1. RuAl (Pm-3m), shear plane (110), shear direction [001], constant isotropic confining pressure 8 GPa, all other stresses relaxed, stress and strain zeroed after pressurization: r2SCAN (remark: run without spin, though a magnetic state lies lower at the highest stress) enthalpy per atom relative to the unsheared state at a shear strain of 1.4% 1.2 meV/atom, enthalpy per atom relative to the unsheared state at a shear strain of 3.5% 7.2 meV/atom, enthalpy per atom relative to the unsheared state at a shear strain of 7% 28.6 meV/atom, enthalpy per atom relative to the unsheared state at a shear strain of 10.5% 62.7 meV/atom, enthalpy per atom relative to the unsheared state at a shear strain of 14% 107.4 meV/atom, enthalpy per atom relative to the unsheared state at a shear strain of 17.5% 159.6 meV/atom